Calculated properties

ωB97X-D3(BJ) run on gaseous TeMeBr, name: bromo(methyl)tellurium finished: Hirshfeld charge on the Te atom = 0.14 e, Hirshfeld charge on the methyl ligand = -0.01 e, Hirshfeld charge on the Br atom = -0.13 e